compound & space group & case & method & remark & result \\
\hline
MgTe & F-43m & Si substituting for Te, 1 in 16 & optPBE-vdW & - & net spin magnetisation per cell 1.997 μB; largest local magnetic moment (spin contribution) 0.384 μB \\
Mg5STe4 & I-4m2 & (100) surface, 4.5 Å film & r2SCAN & doubtful: the cells may differ in a second way, such as a distortion that only some of them made, so their differences needn't come from the stated change & calculated bandgap 2.89 eV \\